{"formula": "ZnO in the flat-layer P6_3/mmc-type hexagonal structure (planarity imposed), 8.33% of cation sites occupied by Be", "case": "clamped to the wurtzite phase's (0001) plane at +1% biaxial strain, one quasi-random Zn44Be4O48 cell", "xc": "r2SCAN+rVV10", "remark": "not checked against measurements", "a [Å]": 3.210, "c lattice parameter [Å]": 4.816}
{"formula": "perovskite BaZrO3 with 1 Sc for Zr and 1 F for O in 8 formula units", "case": "lowest arrangement found, stress-free, space group Pm, pseudocubic axes a ≤ b ≤ c", "xc": "GGA-PBEsol", "remark": "not checked against measurements; its symmetry isn't settled", "lattice constant a [Å]": 4.162, "unit cell parameter b [Å]": 4.179, "unit cell parameter c [Å]": 4.183, "cell volume divided by the number of formula units [Å^3]": 72.75, "mean angle subtended at a shared anion by adjacent octahedral cations [°]": 171.7}
{"formula": "wurtzite ZnS with Mg on 25% of the cation sites", "case": "stress-free, one quasi-random Zn36Mg12S48 cell", "xc": "GGA-PBEsol", "remark": "not checked against measurements", "a [Å]": 3.840, "c lattice parameter [Å]": 6.271}
{"formula": "wurtzite GaN with 25% Cr on the cation sublattice", "case": "stress-free, one quasi-random Ga36Cr12N48 cell", "xc": "r2SCAN+rVV10", "remark": "not checked against measurements", "a [Å]": 3.192, "c lattice parameter [Å]": 5.157}
{"formula": "(Zn, Zr) co-doped layered hexagonal Al₀.₇₅Sc₀.₂₅N with 2.08% Zn and 2.08% Zr on the cation sites, layers held flat", "case": "stress-free, one quasi-random Al34Sc12ZrZnN48 cell", "xc": "r2SCAN+rVV10", "remark": "not checked against measurements", "a [Å]": 3.404, "c lattice parameter [Å]": 4.285}
{"formula": "perovskite SrTiO3 with 4 Ba for Sr and 4 Zr for Ti in 8 formula units", "case": "one quasi-random cell, stress-free, space group P1, pseudocubic axes a ≤ b ≤ c", "xc": "GGA-PBEsol", "remark": "not checked against measurements", "lattice constant a [Å]": 4.029, "unit cell parameter b [Å]": 4.055, "unit cell parameter c [Å]": 4.060, "cell volume divided by the number of formula units [Å^3]": 66.32, "mean angle subtended at a shared anion by adjacent octahedral cations [°]": 167.2, "maximum deviation of the cell angles from 90° [°]": 0.1}
{"formula": "Mg-doped zinc-blende BeO (4.17% of cations replaced)", "case": "stress-free, one quasi-random Be46Mg2O48 cell", "xc": "GGA-PBEsol", "remark": "not checked against measurements", "a [Å]": 3.831}
{"formula": "perovskite BaZrO3 with 1 Sc for Zr and 1 Nb for Zr in 8 formula units", "case": "lowest arrangement found, stress-free, space group C2/m, pseudocubic axes a ≤ b ≤ c", "xc": "r2SCAN+rVV10", "remark": "not checked against measurements; its symmetry isn't settled", "lattice constant a [Å]": 4.173, "unit cell parameter b [Å]": 4.173, "unit cell parameter c [Å]": 4.179, "cell volume divided by the number of formula units [Å^3]": 72.77, "mean angle subtended at a shared anion by adjacent octahedral cations [°]": 179.3}
{"formula": "polar orthorhombic (Pca21) Hf0.25Zr0.75O2 with Ba on 3.12% of the cation sites and compensating vacancies on 1.56% of the O sites", "case": "stress-free, one quasi-random Zr24Hf7BaO63 cell", "xc": "LDA", "remark": "not checked against measurements", "a [Å]": 5.225, "b-axis lattice parameter [Å]": 5.008, "c lattice parameter [Å]": 5.049}
{"formula": "(Zn, Sn) co-doped layered hexagonal AlN with 12.5% Zn and 12.5% Sn on the cation sites, layers held flat", "case": "stress-free, one quasi-random Al36Zn6Sn6N48 cell", "xc": "GGA-PBEsol", "remark": "not checked against measurements", "a [Å]": 3.355, "c lattice parameter [Å]": 4.359}
{"formula": "zinc blende GaN with Mg on 37.5% of the cation sites and W on 12.5% of the cation sites", "case": "stress-free, one quasi-random Ga24Mg18W6N48 cell", "xc": "LDA", "remark": "not checked against measurements", "a [Å]": 4.576}
{"formula": "GaN in the NaCl (B1) structure containing 16.7% calcium and 16.7% tin on the metal sites", "case": "stress-free, one quasi-random Ga32Ca8Sn8N48 cell", "xc": "LDA", "remark": "not checked against measurements", "a [Å]": 4.455}
{"formula": "zinc blende Zn0.67Mg0.33O with La on 12.5% of the cation sites and compensating vacancies on 6.25% of the cation sites", "case": "stress-free, one quasi-random Zn23Mg16La6O48 cell", "xc": "r2SCAN+rVV10", "remark": "not checked against measurements", "a [Å]": 4.616}
{"formula": "Si-doped layered hexagonal Al₀.₇₅Sc₀.₂₅N with charge-compensating cation vacancies (Si on 6.25%, vacancies on 2.08% of cation sites), layers held flat", "case": "clamped to the wurtzite phase's (0001) plane at -3% biaxial strain, one quasi-random Al32Sc12Si3N48 cell", "xc": "r²SCAN", "remark": "not checked against measurements", "a [Å]": 3.119, "c lattice parameter [Å]": 4.763}
{"formula": "(Zn, Si) co-doped layered hexagonal AlN with 16.7% Zn and 16.7% Si on the cation sites, layers held flat", "case": "clamped to the wurtzite phase's (0001) plane at -1% biaxial strain, one quasi-random Al32Zn8Si8N48 cell", "xc": "r2SCAN+rVV10", "remark": "not checked against measurements", "a [Å]": 3.067, "c lattice parameter [Å]": 4.765}
{"formula": "(Mg, Si) co-doped layered hexagonal AlN with 16.7% Mg and 16.7% Si on the cation sites, layers held flat", "case": "clamped to the wurtzite phase's (0001) plane at -2% biaxial strain, one quasi-random Al32Mg8Si8N48 cell", "xc": "LDA", "remark": "not checked against measurements", "a [Å]": 3.038, "c lattice parameter [Å]": 4.564}
{"formula": "lanthanum- and antimony-doped TiO₂ anatase (1 La and 1 Sb in place of titanium in 16 formula units)", "case": "lowest arrangement found, stress-free, space group P1, the ideal anatase cell's axes a ≤ b", "xc": "r2SCAN+rVV10", "remark": "not checked against measurements; functionals give different space groups", "lattice constant a [Å]": 3.785, "unit cell parameter b [Å]": 3.810, "unit cell parameter c [Å]": 9.966, "cell volume divided by the number of formula units [Å^3]": 35.92, "maximum deviation of the cell angles from 90° [°]": 0.3}